Calculated properties

With r2SCAN+rVV10 with HSE06 band edges, we obtain for the cubic KMgF3(100)/cubic HfPdSn(100) heterojunction a valence-band offset (film minus the substrate) of -6.33 eV and a conduction-band offset (film minus the substrate) of 2.88 eV. With r2SCAN+rVV10, we obtain for cubic Al(100)/cubic MgS(100) (remark: this method failed a lab check: work of separation) a work of separation of 0.412 J/m^2. Calculations on the junction between GeSn (Sn content 12.5%) and SiGe (Ge content 68.75%) on a (001) Ge substrate with HSE06 + spin-orbit coupling yield a valence-band offset (first layer minus the second layer) of 0.441 eV and a theoretical bandgap of the second layer of 0.753 eV. Calculations on titanium boride (Ti5B6) [Cmmm] (partner: MgO(001)) with r2SCAN meta-GGA yield a W_ad on MgO(001) (r2SCAN) of 1.39 J/m^2 and a r2SCAN wetting ratio W_a/W_c on MgO(001) substrates of 0.32. With r2SCAN+rVV10 with HSE06 band edges, we obtain for the cubic LiCl(100)/cubic Mg2Ge(110) heterojunction a valence-band offset (film minus the substrate) of -4.64 eV and a conduction-band offset (film minus the substrate) of 2.83 eV. Calculations on cubic LiH(100)/cubic CdTe(100) with r2SCAN+rVV10 yield a work of separation of 0.371 J/m^2, a shortest nearest-neighbor distance across the interface of 1.98 Å and an interface dipole (ID) of -1.12 eV. Calculations on Ga(010) on YVO4(100) (zircon structure) with r2SCAN+rVV10 yield a separation between the metal and substrate slabs of 1.73 Å. Calculations on hexagonal MgB2(0001)/cubic SrO(100) with r2SCAN+rVV10 (remark: this method failed a lab check: work of separation) yield a work of separation of 1.68 J/m^2. With r2SCAN+rVV10, we obtain for cubic GaSb(110)/orthorhombic CsS(101) a work of separation of 0.447 J/m^2, a shortest nearest-neighbor distance across the interface of 2.35 Å and an interface dipole (ID) of 2.37 eV. Calculations on Ba3SrPb2Ti2O12 [R-3] with r2SCAN meta-GGA yield a crystal density of 7.16 g/cm^3, a ΔE vs. competing phases of 26 meV atom⁻¹ and a crystal binding energy relative to isolated atoms of 5.50 eV per atom. Calculations on the (110) facet of ZrNi2RuBe2 intermetallic [Cmmm] (nonmagnetic calculation) with r2SCAN meta-GGA yield an E_surf of 2.54 J/m^2. With r2SCAN+rVV10, we obtain for monoclinic ZnWO4(111)/monoclinic ZrO2(11-1) a work of separation of 1.63 J/m^2, a shortest nearest-neighbor distance across the interface of 1.97 Å and an interface dipole (ID) of 0.831 eV. Calculations on Rb2K2Ge9 [I4mm] with r2SCANh yield a theoretical direct band gap of 1.92 eV, a crystal density of 3.60 g/cm^3 and a ΔE vs. competing phases of 42 meV atom⁻¹. Calculations on an Ir2Si contact on SiGe(001) with r2SCAN with HSE06 band edges yield an n-type Schottky barrier height of 0.772 eV and a p-type Schottky barrier height of 0.262 eV. With r2SCAN+rVV10 with HSE06 band edges, we obtain for the cubic Au(100)/triclinic In4Sn3O12(001) contact (remark: this method failed a lab check: a barrier's change between two metals on one substrate) an n-type Schottky barrier height of 0.293 eV and a p-type Schottky barrier height of 2.49 eV. Calculations on cubic Ca(100)/tetragonal FeNi(001) with r2SCAN+rVV10 yield a work of separation of 2.15 J/m^2, a shortest nearest-neighbor distance across the interface of 2.59 Å and a contact potential difference Φ(film) − Φ(substrate) of -1.67 eV.